Simulation summary

Formula	Space group	System	Method	Strain-induced change in total energy [meV per atom]	Shear stress [GPa]
BaCaTi2O6	P4/mmm	+4.5% shear strain between [110] and [001]	rigid-ion Morse (force field)	9.140	5.378